## Cd4ZnS5 (I-4), temperature: 300, carriers: electrons, doping: 19
r2SCAN results
electron mobility μ_e at room temperature along the second-highest-mobility axis (AMSET): 270 cm² V⁻¹ s⁻¹
polar optical phonon (POP) fraction of intrinsic electron scattering at room temperature: 93 %
intrinsic electron–polar-phonon scattering rate at room temperature: 35.2 per ps
electron mobility at n = 10¹⁹ cm⁻³ and 300 K (AMSET): 258 cm² V⁻¹ s⁻¹
n-type electrical conductivity from AMSET at a carrier density of 10¹⁹ cm⁻³ and T = 300 K: 413 S/cm
(S²σ)_max along the best-performing axis (n-type, T = 300 K, AMSET): 4.7 μW/(cm K²)

## ZrSnO4 (Cmmm), temperature: 300, carriers: electrons, doping: 19
r2SCAN results
electron mobility μ_e at room temperature along the second-highest-mobility axis (AMSET): 153 cm² V⁻¹ s⁻¹
polar optical phonon (POP) fraction of intrinsic electron scattering at room temperature: 97 %
intrinsic electron–polar-phonon scattering rate at room temperature: 28.2 per ps
electron mobility at n = 10¹⁹ cm⁻³ and 300 K (AMSET): 124 cm² V⁻¹ s⁻¹
n-type electrical conductivity from AMSET at a carrier density of 10¹⁹ cm⁻³ and T = 300 K: 199 S/cm
(S²σ)_max along the best-performing axis (n-type, T = 300 K, AMSET): 4.6 μW/(cm K²)

## sodalite-type Ca₄Al₆O₁₃, temperature: 300, carriers: electrons, doping: 19
r2SCAN results
electron mobility μ_e at room temperature along the second-highest-mobility axis (AMSET): 33 cm² V⁻¹ s⁻¹
polar optical phonon (POP) fraction of intrinsic electron scattering at room temperature: 93 %
intrinsic electron–polar-phonon scattering rate at room temperature: 103.3 per ps
electron mobility at n = 10¹⁹ cm⁻³ and 300 K (AMSET): 42 cm² V⁻¹ s⁻¹
n-type electrical conductivity from AMSET at a carrier density of 10¹⁹ cm⁻³ and T = 300 K: 67 S/cm
(S²σ)_max along the best-performing axis (n-type, T = 300 K, AMSET): 2.9 μW/(cm K²)

## Sc2MoO6 (P42/mnm), temperature: 300, carriers: electrons, doping: 19
r2SCAN results
electron mobility μ_e at room temperature along the second-highest-mobility axis (AMSET): 5 cm² V⁻¹ s⁻¹
polar optical phonon (POP) fraction of intrinsic electron scattering at room temperature: 98 %
intrinsic electron–polar-phonon scattering rate at room temperature: 64.0 per ps
electron mobility at n = 10¹⁹ cm⁻³ and 300 K (AMSET): 11 cm² V⁻¹ s⁻¹
n-type electrical conductivity from AMSET at a carrier density of 10¹⁹ cm⁻³ and T = 300 K: 17 S/cm
(S²σ)_max along the best-performing axis (n-type, T = 300 K, AMSET): 28.1 μW/(cm K²)